Calculated properties

| compound | symmetry | method | result |
|---|---|---|---|
| MgTiGa$_2$ | P4/mmm | HSE06 | elastic stiffness constant C$_{13}$ 55.34 GPa; elastic stiffness constant C$_{33}$ 186.2 GPa; elastic stiffness constant C$_{44}$ 66.23 GPa; Poisson's ratio (Hill) 0.204; aggregate compressional wave velocity V$_P$ 5.853 km/s; shear sound speed (polycrystalline) 3.567 km/s |
| La$_2$ZnPtO$_6$ | R$\bar{3}$ | PBEsol | elastic stiffness constant C$_{13}$ 121.6 GPa; elastic stiffness constant C$_{33}$ 224.0 GPa; elastic stiffness constant C$_{44}$ 54.77 GPa; Poisson's ratio (Hill) 0.361; aggregate compressional wave velocity V$_P$ 5.273 km/s; shear sound speed (polycrystalline) 2.457 km/s |
| Ba2SrAu | P4/mmm | HSE06 | elastic stiffness constant C$_{13}$ 8.40 GPa; elastic stiffness constant C$_{33}$ 31.04 GPa; elastic stiffness constant C$_{44}$ 7.58 GPa; Poisson's ratio (Hill) 0.272; aggregate compressional wave velocity V$_P$ 2.373 km/s; shear sound speed (polycrystalline) 1.328 km/s |
| NaAcTe$_2$ | P6$_3$/mmc | PBEsol | elastic stiffness constant C$_{13}$ 15.78 GPa; elastic stiffness constant C$_{33}$ 45.50 GPa; elastic stiffness constant C$_{44}$ 3.81 GPa; Poisson's ratio (Hill) 0.347; aggregate compressional wave velocity V$_P$ 2.629 km/s; shear sound speed (polycrystalline) 1.272 km/s |
| Co$_3$Al$_2$ | R$\bar{3}$m | PBEsol | elastic stiffness constant C$_{13}$ 63.78 GPa; elastic stiffness constant C$_{33}$ 291.9 GPa; elastic stiffness constant C$_{44}$ 33.40 GPa; maximum site-projected spin moment 0.920 Bohr magnetons; Poisson's ratio (Hill) 0.360; aggregate compressional wave velocity V$_P$ 5.923 km/s |
| KBeAs | P-6m2 | PBEsol | elastic stiffness constant C$_{13}$ 6.94 GPa; elastic stiffness constant C$_{33}$ 66.98 GPa; elastic stiffness constant C$_{44}$ 18.29 GPa; Poisson's ratio (Hill) 0.199; aggregate compressional wave velocity V$_P$ 5.239 km/s; shear sound speed (polycrystalline) 3.212 km/s |
| Nb$_2$ReZn | P4/mmm | PBEsol | elastic stiffness constant C$_{13}$ 183.2 GPa; elastic stiffness constant C$_{33}$ 210.7 GPa; elastic stiffness constant C$_{44}$ 101.7 GPa; Poisson's ratio (Hill) 0.345; aggregate compressional wave velocity V$_P$ 5.118 km/s; shear sound speed (polycrystalline) 2.487 km/s |
| MgHfZrAg | P4mm | PBEsol | elastic stiffness constant C$_{13}$ 71.89 GPa; elastic stiffness constant C$_{33}$ 113.7 GPa; elastic stiffness constant C$_{44}$ 62.10 GPa; polarization-averaged intraband plasma energy 3.976 eV; ab-plane unscreened plasma frequency 3.959 eV; bare c-axis plasma frequency ω$_p$,c 4.008 eV |
| MgRh$_2$Al | P4/mmm | PBEsol | elastic stiffness constant C$_{13}$ 102.1 GPa; elastic stiffness constant C$_{33}$ 243.8 GPa; elastic stiffness constant C$_{44}$ 101.3 GPa; polarization-averaged intraband plasma energy 5.981 eV; ab-plane unscreened plasma frequency 6.099 eV; bare c-axis plasma frequency ω$_p$,c 5.739 eV |
| CaMg$_5$Sb$_4$ | P$\bar{3}$m1 | r2SCAN | elastic stiffness constant C$_{13}$ 21.71 GPa; elastic stiffness constant C$_{33}$ 80.51 GPa; elastic stiffness constant C$_{44}$ 18.83 GPa; Poisson's ratio (Hill) 0.291; aggregate compressional wave velocity V$_P$ 4.333 km/s; shear sound speed (polycrystalline) 2.352 km/s |
| RbKPdH2 | I4mm | PBEsol | elastic stiffness constant C$_{13}$ 8.42 GPa; elastic stiffness constant C$_{33}$ 33.71 GPa; elastic stiffness constant C$_{44}$ 6.01 GPa; Poisson's ratio (Hill) 0.279; aggregate compressional wave velocity V$_P$ 2.888 km/s; shear sound speed (polycrystalline) 1.600 km/s |
| Hf$_2$NbAs | P4/mmm | HSE06 | elastic stiffness constant C$_{13}$ 77.14 GPa; elastic stiffness constant C$_{33}$ 256.5 GPa; elastic stiffness constant C$_{44}$ 83.27 GPa; Poisson's ratio (Hill) 0.254; aggregate compressional wave velocity V$_P$ 4.724 km/s; shear sound speed (polycrystalline) 2.715 km/s |
| CuAsO$_4$ | I$\bar{4}$ | PBEsol | elastic stiffness constant C$_{13}$ 32.82 GPa; elastic stiffness constant C$_{33}$ 45.42 GPa; elastic stiffness constant C$_{44}$ 26.66 GPa; Poisson's ratio (Hill) 0.236; aggregate compressional wave velocity V$_P$ 4.269 km/s; shear sound speed (polycrystalline) 2.510 km/s |
| ScHfIr2 | I4/mmm | PBEsol | elastic stiffness constant C$_{13}$ 170.3 GPa; elastic stiffness constant C$_{33}$ 292.7 GPa; elastic stiffness constant C$_{44}$ 84.95 GPa; polarization-averaged intraband plasma energy 5.308 eV; ab-plane unscreened plasma frequency 3.610 eV; bare c-axis plasma frequency ω$_p$,c 7.647 eV |
| KIrS2 | R-3m | PBEsol | elastic stiffness constant C$_{13}$ 43.37 GPa; elastic stiffness constant C$_{33}$ 84.52 GPa; elastic stiffness constant C$_{44}$ 36.43 GPa; Poisson's ratio (Hill) 0.261; aggregate compressional wave velocity V$_P$ 4.621 km/s; shear sound speed (polycrystalline) 2.627 km/s |
| Sr$_2$SiO$_4$ (strontium orthosilicate) | I4/mmm | PBEsol | elastic stiffness constant C$_{13}$ 88.33 GPa; elastic stiffness constant C$_{33}$ 251.2 GPa; elastic stiffness constant C$_{44}$ 74.65 GPa; Poisson's ratio (Hill) 0.247; aggregate compressional wave velocity V$_P$ 6.860 km/s; shear sound speed (polycrystalline) 3.975 km/s |
| SrCd$_2$F$_6$ | P$\bar{3}$1m | LDA | elastic stiffness constant C$_{13}$ 61.16 GPa; elastic stiffness constant C$_{33}$ 57.86 GPa; elastic stiffness constant C$_{44}$ 32.70 GPa; Poisson's ratio (Hill) 0.369; aggregate compressional wave velocity V$_P$ 4.255 km/s; shear sound speed (polycrystalline) 1.940 km/s |
| Ni$_2$WCu | P4/mmm | PBEsol | elastic stiffness constant C$_{13}$ 195.9 GPa; elastic stiffness constant C$_{33}$ 252.2 GPa; elastic stiffness constant C$_{44}$ 150.8 GPa; Poisson's ratio (Hill) 0.319; aggregate compressional wave velocity V$_P$ 5.288 km/s; shear sound speed (polycrystalline) 2.728 km/s |
| HfZr$_2$SnC$_4$ | P3m1 | PBEsol | elastic stiffness constant C$_{13}$ 113.0 GPa; elastic stiffness constant C$_{33}$ 204.9 GPa; elastic stiffness constant C$_{44}$ 41.75 GPa; Poisson's ratio (Hill) 0.357; aggregate compressional wave velocity V$_P$ 5.563 km/s; shear sound speed (polycrystalline) 2.622 km/s |
| LaTiAs$_2$ | R$\bar{3}$m | PBEsol | elastic stiffness constant C$_{13}$ 75.90 GPa; elastic stiffness constant C$_{33}$ 149.0 GPa; elastic stiffness constant C$_{44}$ 76.78 GPa; polarization-averaged intraband plasma energy 3.607 eV; ab-plane unscreened plasma frequency 3.402 eV; bare c-axis plasma frequency ω$_p$,c 3.986 eV |
| Al3AsSb2 | P3m1 | r2SCAN | elastic stiffness constant C$_{13}$ 31.06 GPa; elastic stiffness constant C$_{33}$ 123.7 GPa; elastic stiffness constant C$_{44}$ 31.32 GPa; Poisson's ratio (Hill) 0.256; empirically estimated Vickers hardness 5.334 GPa; aggregate compressional wave velocity V$_P$ 5.154 km/s |
| AgCuZnSiS$_4$ | I$\bar{4}$ | PBEsol | elastic stiffness constant C$_{13}$ 70.69 GPa; elastic stiffness constant C$_{33}$ 108.5 GPa; elastic stiffness constant C$_{44}$ 37.86 GPa; Poisson's ratio (Hill) 0.346; aggregate compressional wave velocity V$_P$ 5.273 km/s; shear sound speed (polycrystalline) 2.559 km/s |
| CdAlPSe | R3m | PBEsol | elastic stiffness constant C$_{13}$ 43.70 GPa; elastic stiffness constant C$_{33}$ 132.4 GPa; elastic stiffness constant C$_{44}$ 24.20 GPa; Poisson's ratio (Hill) 0.316; aggregate compressional wave velocity V$_P$ 4.916 km/s; shear sound speed (polycrystalline) 2.548 km/s |
| Sc$_6$YBiO$_{12}$ | R$\bar{3}$ | PBEsol | elastic stiffness constant C$_{13}$ 122.6 GPa; elastic stiffness constant C$_{33}$ 227.8 GPa; elastic stiffness constant C$_{44}$ 67.39 GPa; Poisson's ratio (Hill) 0.320; aggregate compressional wave velocity V$_P$ 6.981 km/s; shear sound speed (polycrystalline) 3.595 km/s |
| Ca$_3$BiBrCl$_2$ | P4/mmm | GAM | elastic stiffness constant C$_{13}$ 11.38 GPa; elastic stiffness constant C$_{33}$ 64.04 GPa; elastic stiffness constant C$_{44}$ 14.22 GPa; Poisson's ratio (Hill) 0.236; aggregate compressional wave velocity V$_P$ 3.889 km/s; shear sound speed (polycrystalline) 2.287 km/s |
| ZrAgGa$_2$ | P4/mmm | HSE06 | elastic stiffness constant C$_{13}$ 76.72 GPa; elastic stiffness constant C$_{33}$ 176.3 GPa; elastic stiffness constant C$_{44}$ 65.73 GPa; Poisson's ratio (Hill) 0.277; aggregate compressional wave velocity V$_P$ 4.841 km/s; shear sound speed (polycrystalline) 2.689 km/s |
| Mg$_2$ZnBN$_3$ | P6$_3$/mmc | PBEsol | elastic stiffness constant C$_{13}$ 58.90 GPa; elastic stiffness constant C$_{33}$ 252.7 GPa; elastic stiffness constant C$_{44}$ 21.99 GPa; Poisson's ratio (Hill) 0.348; aggregate compressional wave velocity V$_P$ 7.191 km/s; shear sound speed (polycrystalline) 3.473 km/s |
| ScS (scandium monosulfide) | P6$_3$/mmc | PBEsol | elastic stiffness constant C$_{13}$ 84.14 GPa; elastic stiffness constant C$_{33}$ 203.0 GPa; elastic stiffness constant C$_{44}$ 93.92 GPa; Poisson's ratio (Hill) 0.241; aggregate compressional wave velocity V$_P$ 7.365 km/s; shear sound speed (polycrystalline) 4.303 km/s |
| LuOH | R$\bar{3}$m | HSE06 | elastic stiffness constant C$_{13}$ 69.45 GPa; elastic stiffness constant C$_{33}$ 189.0 GPa; elastic stiffness constant C$_{44}$ 69.10 GPa; Poisson's ratio (Hill) 0.280; aggregate compressional wave velocity V$_P$ 4.815 km/s; shear sound speed (polycrystalline) 2.663 km/s |
| HfNbGe$_2$ | R$\bar{3}$m | PBEsol | elastic stiffness constant C$_{13}$ 121.2 GPa; elastic stiffness constant C$_{33}$ 179.5 GPa; elastic stiffness constant C$_{44}$ 110.5 GPa; polarization-averaged intraband plasma energy 3.939 eV; ab-plane unscreened plasma frequency 4.124 eV; bare c-axis plasma frequency ω$_p$,c 3.542 eV |
| AuSn$_2$Sb | R$\bar{3}$m | PBEsol | elastic stiffness constant C$_{13}$ 62.74 GPa; elastic stiffness constant C$_{33}$ 86.16 GPa; elastic stiffness constant C$_{44}$ 44.78 GPa; polarization-averaged intraband plasma energy 7.686 eV; bare c-axis plasma frequency ω$_p$,c 7.890 eV; direction-averaged ρλ 10.46 10⁻¹⁶ Ω m² |
| Ca$_2$CdTe$_3$ | P$\bar{3}$m1 | PBEsol | elastic stiffness constant C$_{13}$ 31.71 GPa; elastic stiffness constant C$_{33}$ 70.51 GPa; elastic stiffness constant C$_{44}$ 23.87 GPa; Poisson's ratio (Hill) 0.290; aggregate compressional wave velocity V$_P$ 3.727 km/s; shear sound speed (polycrystalline) 2.026 km/s |